Formula & Method & Remark & Defect segregation energy, E_seg, from the IrAl bulk to the boundary (negative for attraction) [eV] \\
\hline
diffusion of the pair of substitutional Ti and a vacancy on Al sites along the Σ5 (310)[001] symmetric tilt grain boundary in CsCl-type IrAl & RPBE & not checked against measurements & -0.30 \\